{"formula": "BaCuScS₃", "sg": "Cmcm", "xc": "HSE06, with r²SCAN's spin-orbit correction", "theoretical absorber energy bandgap (Eg) in the photodiode [eV]": 1.74}
{"formula": "Pd₃Pb₂S₂", "sg": "R3̄m", "xc": "r²SCAN+rVV10, from the Fermi surface", "direction-averaged plasma frequency [eV]": 1.87}